L10 AgPd in P4/mmm, 1 + 1 superlattice
functional: DFT (PBE)
electronic density of states near the Fermi level (within about 0.4 eV): 0.544 states/eV per atom
ħω_p (directional average): 6.562 eV
ab-plane unscreened plasma frequency: 6.757 eV
c-axis unscreened plasma energy: 6.154 eV
mean ρ0 × λ over crystal directions: 9.747 10⁻¹⁶ Ω m²
basal-plane resistivity scaling figure of merit (ρ0λ): 8.764 10⁻¹⁶ Ω m²

orthorhombic PbSiCSn in Pmn21
functional: SCAN
calculated band-gap energy: 0.00 eV